Crystal  Symmetry  System  Functional  Remark  Energy of the pair relative to the two isolated defects [eV]
Ta2Sn4Pt2PSe15  Cm  close pair  HISS  doubtful: it includes the strain energy of another functional's geometry  -0.206